{"compound": "monoclinic N₅Nb₃TaV", "space_group": "Cm", "method": "AM05", "remark": "doubtful: it includes the strain energy of another functional's geometry", "formation energy referenced to the Cm phases of Nb₃V₂N₅ and Nb₃Ta₂N₅ [meV atom⁻¹]": 8.777}